Computed values

At the PBEsol level, Ca4Pt4ZnCd (space group Pmmm) (1 + 1 superlattice) shows a volume of 21.1 Å³ per atom.
At the WC level, ZrTiO4 (space group Pmma) (2 + 2 superlattice) shows a volume of 12.7 Å³ per atom.